Calculated properties

- clean Si(100)-p(2×2) asymmetric-dimer surface after addition of 13.5 F/nm², one impact of a neutral 75 eV Ar atom, normal incidence, aimed at a point 0.1 Å from the middle of the widest gap between the top atoms, trajectory passing 1.44 Å from F 0.5 Å below the top and 0.89 Å from Si 3.5 Å below the top, slab at 0 K, depth measured down from the host's highest atom, negative above it: r²SCAN molecular dynamics (remark: one trajectory, not a mean) net potential-energy increase ΔE_p after 21.5 fs 5.35 eV, net potential-energy increase ΔE_p after 25.1 fs 8.16 eV, net potential-energy increase ΔE_p after 32 fs 33.19 eV, net potential-energy increase ΔE_p after 49.4 fs 23.98 eV, net potential-energy increase ΔE_p after 166.3 fs 27.23 eV, net potential-energy increase ΔE_p after 343.3 fs 17.09 eV
- HfZrO4 in Pc, Ga on Hf's site next to La on Zr's site, polar orthorhombic phase, Hf and Zr in alternate (001) planes, charge -2, atom: O with 1 Ga at 1.88 Å, 1 Zr at 2.05 Å and 1 La at 2.27 Å, 1.9 Å from the defect: r²SCAN ΔSCF (remark: such values missed their lab check) oxygen 1s core-electron binding energy minus its value at the same site in the defect-free lattice -0.62 eV, O 1s XPS chemical shift vs. the mean of all oxygen sites in the defect-free crystal -0.84 eV, initial-state contribution to the O 1s core-level shift relative to the same site in the perfect crystal -0.62 eV, core-hole screening component of the oxygen 1s XPS chemical shift vs. the same crystallographic site in the defect-free crystal 0.00 eV
- ZrSiO4 in I41/amd, Pt migration by the interstitial mechanism, path: the lowest for long-range travel along one line, charge 0: GGA-PBEsol (remark: a rival form or path lies close; not checked against measurements) migration volume (positive if pressure raises the barrier) 1.8 Å^3, rate of change of the diffusion barrier with equibiaxial tensile strain in the (001) plane -63 meV/%, smallest signed change in migration barrier per unit tensile strain over all orientations, uniaxial stress along [100] -39 meV/%, maximum strain derivative of the migration barrier over orientations, uniaxial stress along [100] (tensile strain positive) -21 meV/%
- wurtzite AlN in P63mc, Tc on Al's site, charge -2, spin 2, about Cs symmetry, nucleus: Al with 4 N at 1.81 to 1.90 Å, 3.24 Å from the atom with the most spin: r²SCAN on HSE06 geometries ²⁷Al nuclear quadrupole coupling constant (NQCC) -5.00 MHz, spin-up minus spin-down electron count in the atom's Voronoi cell 0.015 electrons
- pseudomorphic Al0.25Ga0.75N on GaN(0001), Al atom (bonded to 3 N at 1.88 to 1.90 Å; 1.9 Å from the defect's centre; 3.6 Å into the Al0.25Ga0.75N from the interface at the N face (000-1) of GaN) at an N vacancy (charge 0; spin moment 1 μB; 4.1 Å into the Al0.25Ga0.75N from the interface at the N face (000-1) of GaN) in a stack: PBEsol ΔSCF on HSE06 geometries (remark: atoms' shifts narrowly missed their lab check; one small model of the interface; the alloy is an ordered stand-in; the frozen core made Al's shifts 12% off in test molecules) initial-state Al 2p binding energy shift relative to the same atom in the defect-free structure 0.64 eV
- the reaction SiH3N(CH3)2* → N(CH3)2* + SiH3* on Co/Si-terminated CoSi(100) precovered with 3.4 CO per nm², 1.17 nm² cell: rev-vdW-DF2 (remark: this method missed its lab check on clean surfaces' barriers; only an estimate, as no saddle converged; the clean surface's value is doubtful) ΔE_a,app (covered − clean), with gas-phase reference states 0.00 eV
- monoclinic ZrO2 in P21/c, Rh on Zr's site, charge +2, spin 3/2, about C1 symmetry, nucleus: Zr with 7 O at 2.03 to 2.29 Å, 3.8 Å from the atom with the most spin: HSE06 (remark: hardly checked against measurements for such a metal; a lower, rearranged state exists; the isotropic part is numerically unsure by about 3 MHz; the isotropic part lacks core polarization) isotropic hyperfine parameter a for zirconium-91 3.29 MHz
- amorphous In-Ga oxide (In:Ga = 1:2), O atom (bonded to 3 In and 1 Ga; 3.84 Å from the defect) at interstitial H (charge -1; as a hydroxyl; nearest metals Ga at 2.4 Å, In at 2.7 Å, Ga at 2.8 Å, Ga at 3.1 Å and Ga at 3.2 Å): r²SCAN (remark: such values missed their lab check; a learned potential made the glass; metals trap two of the electrons, and in HSE06 such forms are almost never as stable as charge +1; includes a lasting rearrangement of the glass) ¹⁷O quadrupole coupling C_Q (eQV_zz/h) 3.29 MHz, asymmetry η_Q of the quadrupole coupling tensor 0.41